Computed values

Compound & Symmetry & System & Method & Remark & a$_{iso}$(⁴⁵Sc) [MHz] & Anisotropic hyperfine constant b of ⁴⁵Sc (A∥ = a + 2b) [MHz] \\
\hline
4H-SiC & P63mc & F on C's site next to Sc on Si's site, 4H polytype, charge +1, spin 1/2, on the hexagonal site of C and the quasi-cubic site of Si, about Cs symmetry, nucleus: Sc with 4 C at 2.08 to 2.94 Å and 1 F at 2.12 Å, part of the defect, 3.0 Å from the atom with the most spin & DD-PBE0 on HSE06 geometries & transition-metal guests' couplings missed their lab check & 59.1 & 11.5 \\